Calculated properties

Compound	System	Theory	Remark	Result
Ru(10-11) with adsorbed CH3CH2C	-	r2SCAN+rVV10//rev-vdW-DF2	the same calculation in rev-vdW-DF2 missed its lab check	formation energy w.r.t. CH4(g) + H2(g) 1.07 eV
Cl on O's site in amorphous In-Ga-Zn oxide (In:Ga:Zn = 1:1:2)	at an O site originally bonded to Zn at 1.97 Å, In at 2.12 Å, In at 2.17 Å, In at 2.30 Å, Fermi level at the conduction band minimum, against ½Cl2 and ½O2	HSE06 (relaxed in HSE06)	a learned potential made the glass; not checked against measurements; one site in one model; includes a lasting rearrangement of the glass	defect formation energy E^f[X^q] for q = +1 2.10 eV
interstitial molecular O2 in amorphous In-Ga-Zn-O with In:Ga:Zn of 1:3:2	site next to a void, relaxing at q = 0 to triplet O2 with no O–metal bonds, Fermi level at the CBM, referenced to gas-phase O2	DFT-r2SCAN	a learned potential made the glass; not checked against measurements, and a related check on crystals missed; without dispersion; one site in one model	defect formation energy E^f[X^q] for q = 0 0.42 eV; defect formation energy E^f[X^q] for q = -1 0.40 eV; defect formation energy E^f[X^q] for q = -2 0.16 eV
F on O's site in amorphous In-Ga oxide (In:Ga = 1:1)	at an O site originally bonded to Ga at 1.84 Å, In at 2.02 Å, In at 2.21 Å, Fermi level at the conduction band minimum, against ½F2 and ½O2	HISS	a learned potential made the glass; not checked against measurements; one site in one model	defect formation energy E^f[X^q] for q = +1 -0.56 eV; defect formation energy E^f[X^q] for q = -1 0.20 eV
SiHCl on the Si-terminated C49-TiSi2(021) surface (a < c < b)	-	rev-vdW-DF2	this method missed its lab check	ΔEf (vs. SiH4(g), HCl(g), H2(g)) -1.48 eV
NH adsorbate on a tetragonal MoSi2(112) slab with Si termination and a pre-existing Si adlayer of 16.9 atoms/nm²	surface cell area 1.24 nm²	optB88-vdW//rev-vdW-DF2	the same calculation in rev-vdW-DF2 missed its lab check on clean surfaces; the surface itself rearranges; the layer rearranges into a lower form than its reference	formation energy w.r.t. NH3(g) + H2(g) -1.26 eV; ΔΔE_ads vs. clean surface (positive = weaker binding) -0.60 eV
Mo(110) with adsorbed CH3CCHC(CH3)O	-	RPBE//rev-vdW-DF2	the same calculation in rev-vdW-DF2 missed its lab check	ΔEf (vs. CH4(g), H2O(g), H2(g)) 4.54 eV
cyclo[C(CH)CCCHCH] adsorbed on Si-terminated PtSi(011) (axes b < a < c)	-	r2SCAN+rVV10//rev-vdW-DF2	the same calculation in rev-vdW-DF2 missed its lab check	formation energy w.r.t. CH4(g) + H2(g) 8.66 eV
SiCl3 adsorbed on the Co/Si-terminated CoSi2(110) surface	-	optB88-vdW//rev-vdW-DF2	the same calculation in rev-vdW-DF2 missed its lab check	ΔEf (vs. HCl(g), SiH4(g), H2(g)) -3.54 eV
SiClF2 adsorbed on Si-terminated Mo3Si(110)	-	optB88-vdW//rev-vdW-DF2	the same calculation in rev-vdW-DF2 missed its lab check	formation energy relative to HF(g), SiH4(g), HCl(g) and H2(g) -4.61 eV
an O vacancy near the interface of amorphous Al2O3 on amorphous SiO2	0.5 Å into the amorphous SiO2 from interface 1, at a site bonded to 1 Al + 1 Si, Fermi level at the VBM of amorphous Al2O3, against O2 molecules	HISS	one site in one model; not checked against measurements	E^f (q = +2) 0.07 eV; E^f (q = +1) 3.46 eV; E^f (q = 0) 5.59 eV
F on O's site in amorphous In-Ga-Zn oxide (In:Ga:Zn = 2:1:1)	at an O site originally bonded to In at 2.02 Å, In at 2.06 Å, In at 2.12 Å, Fermi level at the conduction band minimum, against ½F2 and ½O2	HSE06 (relaxed in HSE06)	a learned potential made the glass; not checked against measurements; one site in one model	defect formation energy E^f[X^q] for q = +1 -1.43 eV
interstitially incorporated N2 molecule in amorphous-phase In2O3	at a void-edge site hosting molecular N2 at q = 0, neither N coordinated to a metal, EF = EC, N2 gas reference	DFT-HSE06	a learned potential made the glass; not checked against measurements; without dispersion; one site in one model	defect formation energy E^f[X^q] for q = 0 1.54 eV
F_i defect in amorphous Ga-Zn oxide, cation ratio Ga:Zn = 1:5	site where it relaxes to a fluoride ion in the -1 charge state, d(F–Zn) = 1.98, 2.14, 2.49 Å, EF = EC, μ_F = ½E(F2)	DD-PBE0	a learned potential made the glass; not checked against measurements; one site in one model	defect formation energy E^f[X^q] for q = -1 -4.13 eV
H2O/2OH defect from one additional water molecule in amorphous In-Ga-Zn-O (cation composition 3:2:1)	at a site beside a void where it rests at charge 0 as two hydroxyls, with O bonded to Zn at 2.08 Å, In at 2.13 Å, In at 2.25 Å, and O bonded to In at 2.13 Å, In at 2.46 Å, Fermi level at the conduction band minimum, against water vapour	DFT-HSE06	a learned potential made the glass; not checked against measurements, and a related check on crystals missed; without dispersion; one site in one model	defect formation energy E^f[X^q] for q = 0 -0.26 eV
Cl_O in amorphous In-Ga-Zn-O (In:Ga:Zn = 10:1:1)	mean across sites, EF at CBM, reservoirs ½Cl2 and ½O2	DFT-r2SCAN	a learned potential made the glass; not checked against measurements; the sites that gave a value needn't be typical; some sites trap no further electrons; some of its traps are shallow in r2SCAN, and may ionise in a larger cell	defect formation energy E^f[X^q] for q = -1 3.02 eV
C(CHCH3)CCHCHCH ring adsorbed on Ni/Si-terminated NiSi(111)	-	r2SCAN+rVV10//rev-vdW-DF2	the same calculation in rev-vdW-DF2 missed its lab check	formation energy w.r.t. CH4(g) + H2(g) 6.97 eV
Mo(HBr)N adsorbate on the mixed molybdenum/nitrogen termination of beta-Mo2N(001)	-	RPBE//rev-vdW-DF2	the same calculation in rev-vdW-DF2 missed its lab check	formation energy relative to Mo(s), HBr(g), NH3(g) and H2(g) 1.38 eV
SiHCl2 adsorbed on Si-terminated Mo5Si3(110)	-	rev-vdW-DF2	this method missed its lab check	ΔEf (vs. HCl(g), SiH4(g), H2(g)) -3.19 eV
chlorine incorporated in place of oxygen in an amorphous In-Zn-O network (In-to-Zn ratio of 1 to 1)	mean across sites, EF at CBM, reservoirs ½Cl2 and ½O2	DFT-r2SCAN	a learned potential made the glass; not checked against measurements; some sites trap no further electrons	defect formation energy E^f[X^q] for q = +1 1.05 eV
Hf(N(CH3)2)(NH2) adsorbed on Hf/N-terminated HfN(100)	-	RPBE//rev-vdW-DF2	the same calculation in rev-vdW-DF2 missed its lab check; the program warned about an electronic state	formation energy relative to Hf(s), CH4(g), NH3(g) and H2(g) 1.22 eV
WO(OH) adsorbate on the silicon-terminated (112) face of tetragonal-phase WSi2	-	RPBE//rev-vdW-DF2	the same calculation in rev-vdW-DF2 missed its lab check; some starts fell apart, so it may be short-lived	formation energy relative to W(s), H2O(g) and H2(g) -1.12 eV
interstitial O in amorphous In-Ga-Zn oxide (In:Ga:Zn = 3:1:2)	at a site where it rests at charge 0 as a peroxide ion, with O bonded to Ga at 1.89 Å, In at 2.25 Å, and O bonded to In at 2.29 Å, In at 2.31 Å, Fermi level at the conduction band minimum, against ½O2	DD-PBE0	a learned potential made the glass; not checked against measurements, and a related check on crystals missed; one site in one model	defect formation energy E^f[X^q] for q = 0 0.72 eV; defect formation energy E^f[X^q] for q = -2 -1.45 eV
CH3CH(O)CH2NC on Ni-terminated δ-Ni2Si(100), indexed with b < a < c	-	optB88-vdW//rev-vdW-DF2	the same calculation in rev-vdW-DF2 missed its lab check	formation energy relative to CH4(g), NH3(g), H2O(g) and H2(g) 3.69 eV